DFT results

corundum (aluminium oxide), (Ge_Al + C_O) complex, charge +1, C1 symmetry by HSE06 at r2SCAN's lattice → C–Ge bond length at the defect 1.861 Å